compound	symmetry	case	theory	remark	result	measured
Mn5MgO6	P2_1	-	r²SCANh	-	largest local moment 3.99 μB; spontaneous magnetization 0.00 T; ferromagnetic stabilization energy relative to the lowest competing magnetic order -158 meV per magnetic atom	-
ThTe3(010) slab	Cmcm	-	r²SCAN+D4	-	WF 4.46 eV	-
Al2CuRh(331) slab	Fm-3m	-	r2SCAN meta-GGA	-	WF 4.61 eV	-
Pd9Ni3Ti4	P-6m2	neutral Ni vacancy, in the nickel-rich limit	r2SCAN meta-GGA	-	defect formation enthalpy ΔHf 1.79 eV	-
TaTlF8	C2/c	-	HSE06 hybrid DFT	-	calculated minimum direct energy gap 4.31 eV; calculated Eg^SOC 4.27 eV	-
ordered In1.5Al0.5O3	R-3	-	G0W0 with the Bethe-Salpeter equation (from r²SCAN)	-	energy of the lowest-lying direct excitonic state at the G₀W₀+BSE level 3.74 eV; calculated exciton binding energy Eb accounted for in the optical band gap 0.23 eV	-
Cd2FeRuP4O14	P-1	-	r²SCAN+D4	-	average volume per atom 11.7 A^3/atom	-
Ba2LuNbO6	Fm-3m	neutral O vacancy, O-rich	DFT-LDA	-	defect formation enthalpy ΔHf 6.76 eV	-
MgCdIn4Se4S4	F-43m	-	r²SCAN+rVV10	-	average volume per atom 24.3 A^3/atom	-
Ta3B4As	P-6m2	-	r2SCAN meta-GGA	-	ΔHf -0.66 eV per atom	-
NiAs2O4(110) slab	P4_2/mbc	-	r²SCAN+U+rVV10	-	ionization energy 6.29 eV	-
ZrHf2Sc2Si3	P4/mbm	-	r2SCAN meta-GGA	the magnetic order is undecided	largest local moment 0.60 μB; spontaneous magnetization 0.18 T; abs(P(EF)) 16 %	-
Ti6MnC3O6	P-31m	-	r2SCAN meta-GGA	the magnetic order is undecided	largest local moment 4.21 μB; spontaneous magnetization 0.00 T; abs(P(EF)) 0.00 %; ferromagnetic stabilization energy relative to the lowest competing magnetic order -2 meV per magnetic atom	-
rocksalt VC	-	-	r2SCAN meta-GGA	-	calculated density 5.87 g/cm^3; energy relative to the most stable decomposition products 72 meV per atom; cohesive energy per atom 6.68 eV per atom; DOS at the Fermi level 0.54 per eV per atom	density = 5.77 g/cm³ (face-centred cubic), cohesive energy = 6.9 eV per atom (cubic, atomization energy from thermochemical data at 298 K)
Zn2AuCu2	I4/mmm	-	r2SCAN meta-GGA	-	magnetic moment per atom 0.00 μB per atom	-
Mg8Cu3SbO12	P-31m	-	r2SCAN meta-GGA	-	ΔHf -2.30 eV per atom	-
V3O7	P2_1/c	-	r²SCAN+D4	-	bulk elastic modulus 18 GPa	-
PdGeSb	P21/c	-	r2SCAN meta-GGA	-	magnetic moment per atom 0.00 μB per atom	-
Ni2EuAs2(101) slab	P4/nmm	-	r2SCAN meta-GGA	-	E_surf 1.00 J/m2	-
Ta2Ni2Mg2O9	Pbcn	-	r²SCAN+U	-	calculated minimum direct energy gap 3.82 eV; calculated Eg^SOC 3.74 eV	-
AuBa2O3(001) slab	Cmcm	-	r²SCAN+rVV10	may be polar	E_surf 0.82 J/m2	-
LiSb4Te4	P-3m1	-	r²SCAN+D4	-	weighted surface energy γ̄ (Wulff shape) 0.30 J/m2; area fraction of the dominant facet family in the Wulff shape 37 %; flatness of the equilibrium crystal shape 1.67; elongation of the Wulff shape 1; Wulff shape sphericity Ψ 0.87; formation energy of a 5 nm nanoparticle -0.171 eV per atom	-
Hf5Ta2TlPbB10	P3m1	-	r2SCAN meta-GGA	-	bulk elastic modulus 147 GPa	-
Cu14Ni2Te15	Pm	(001) surface, slab: large	RPBE	-	energy of hydrogen adsorption with the revised Perdew–Burke–Ernzerhof (RPBE) functional -0.24 eV; energy of sulfur adsorption with the revised Perdew–Burke–Ernzerhof (RPBE) functional -1.17 eV; DFT-RPBE ΔΔE_ads(H − S) 0.92 eV	-
Ni3Sm3Sb4(110) slab	I-43d	alternative slab cut, spin polarization off	r2SCAN meta-GGA	-	E_surf 1.15 J/m2	-
Ta2AcCsO7	P4/mmm	-	r2SCAN meta-GGA	-	calculated density 7.84 g/cm^3; energy relative to the most stable decomposition products -4 meV per atom; cohesive energy per atom 6.84 eV per atom	-
Cd3OHBrCl4	R-3m	-	HSE06+D3	-	ΔHf -1.18 eV per atom	-
Be5Cu9AgSi5Te20(101) slab	I-4	-	r²SCAN+rVV10	may be polar	E_surf 0.58 J/m2	-
PdLaGe	I4_1md	element: Pd	r2SCAN meta-GGA	-	surface energy of the most stable facet and termination 1.04 J/m2; palladium share of the lowest-energy facet viewed down the surface normal 24 %	-
PtGa	P213	(100) surface	r2SCAN meta-GGA	-	E_ads(H) from r2SCAN -0.25 eV; E_ads(S) from r2SCAN -0.81 eV; E_ads(H) − E_ads(S) (r2SCAN) 0.56 eV	-
Al4Ni3O9	Cm	-	HSE06 hybrid DFT	-	calculated minimum direct energy gap 4.87 eV	-
Hf4N4PoTe	P2/c	-	HSEsol	-	calculated minimum direct energy gap 1.45 eV; calculated Eg^SOC 1.05 eV; calculated density 9.98 g/cm^3; energy relative to the most stable decomposition products 31 meV per atom	-